DFT results

We ran DFT (r2SCAN) on ZrBaAs₂ in P6₃/mmc (+1% biaxial strain parallel to (10-10)) and found that its computed energy gap is 0.00 eV.